Computed values

Mn5Si3-type Zr5Si3 in P63/mcm by isotropic Eliashberg theory in r2SCAN -> T_c (iso. Eliashberg, r2SCAN, incl. any SOC correction) 0.0 K
AgSnSe2 in I41/amd, spin-orbit: if heavy by Eliashberg theory (on r2SCAN's linear response, with PBEsol's spin-orbit correction) -> T_c (iso. Eliashberg, r2SCAN, incl. any SOC correction) 2.0 K, superconducting transition temperature from anisotropic Eliashberg theory in r2SCAN, including any correction for spin-orbit coupling 2.6 K, electron-phonon coupling parameter λ_el-ph 0.625, logarithmic average phonon frequency ω_log 10.0 meV, γ (r2SCAN, with SOC correction if any) 5.47 mJ/(mol K²), clean-limit London penetration depth (r2SCAN, with any spin-orbit correction) 55 nm
ZrNbB4 in P6/mmm by isotropic Eliashberg theory in r2SCAN -> T_c (iso. Eliashberg, r2SCAN, incl. any SOC correction) 0.4 K
Nb8Tc in I4/mmm by isotropic Eliashberg theory in r2SCAN -> T_c (iso. Eliashberg, r2SCAN, incl. any SOC correction) 12.2 K
LiSc3S4 in C2/m, spin-orbit: if heavy by isotropic Eliashberg theory in r2SCAN -> T_c (iso. Eliashberg, r2SCAN, incl. any SOC correction) 0.2 K
Ru6Ga5Ge in Cmmm by isotropic Eliashberg theory in r2SCAN -> T_c (iso. Eliashberg, r2SCAN, incl. any SOC correction) 4.4 K
MgAg2In in Fm-3m by isotropic Eliashberg theory in r2SCAN -> T_c (iso. Eliashberg, r2SCAN, incl. any SOC correction) 0.0 K
NbCuSi in P4/nmm by isotropic Eliashberg theory in r2SCAN -> T_c (iso. Eliashberg, r2SCAN, incl. any SOC correction) 0.0 K